First-principles data

[DFT (PBEsol)] orthorhombic AgAu2Sn (010) (Cmcm), 10.2 Å thick (remark: doubtful): DOS within ~0.2 eV of EF = 0.374 states/eV per atom
[DFT-LDA] trigonal MoSe3TeW (P3m1), neutral W monovacancy, 24-atom cell, chemical potentials of the pure elements (remark: doubtful: it includes the strain energy of another functional's geometry): formation enthalpy = 4.78 eV
[r2SCAN meta-GGA] β-Sn3N4 (P63/m), (0001) surface, 8.7 Å film (remark: doubtful: it includes the strain energy of another functional's geometry): surface energy σ = 1.83 J m-2
[PET-OMat-S (machine-learned potential)] RuIrNiCu (Pmm2): bulk modulus = 230 GPa
[SevenNet-0 (machine-learned potential)] triclinic Al8As10GaIn (P1), neutral As monovacancy (site 8 of 10), 40-atom cell, chemical potentials of the pure elements: formation enthalpy = 3.31 eV
[DFT (PBEsol)] cubic C4Ta3Zr (Pm-3m), neutral Ta monovacancy, supercell size: 32 atoms: average outward relaxation of the first-neighbor shell around the defect = 0.069 Å, maximum host-atom displacement = 0.091 Å
[DFT (PBE)] cubic N4ScTi3 (Pm-3m): unit cell dimension a = 4.311 Å
[DFT-LDA] orthorhombic PbSSeSn (Pmm2) (remark: doubtful: it includes the strain energy of another functional's geometry): formation energy from the elements = -0.47 eV/atom
[PBE+D3] alpha-Sn (Fd-3m), (311) surface, 12.0 Å film, hydrogen-capped: ionization potential = 4.78 eV
[PBE+D3] orthorhombic B4GeLi (Pmmm), Pb-on-Li substitution, substituted fraction x = 1/4: DOS within ~0.4 eV of EF = 0.259 states/eV per atom
[BLYP] monoclinic CaLa5 (010) (C2/m), 7.5 Å thick: DOS within ~0.2 eV of EF = 1.945 states/eV per atom
[PET-MAD-S 1.6 (machine-learned potential)] NaNO2 (Imm2), (110) surface, 5.9 Å film: surface energy σ = 0.17 J m-2
[DFT (PBE)] GaMn, film, in (101) orientation,, around 9 Å thick, {111} surface in the parent cubic setting: workfunction = 4.52 eV
[PET-OMAD-S+D3(BJ) (machine-learned potential)] B4N3P (R-3m): atomic volume = 10.6 Å^3/atom
[DFT-LDA] monoclinic GaAlO3 (C2/m), (100) surface, 11.8 Å film (remark: doubtful: it includes the strain energy of another functional's geometry): surface energy σ = 0.86 J m-2
[DFT-LDA] trigonal Hf2Se3Te (P-3m1), nanosheet, 2-layer-thick film (remark: doubtful): DOS within ~0.2 eV of EF = 0.100 states/eV per atom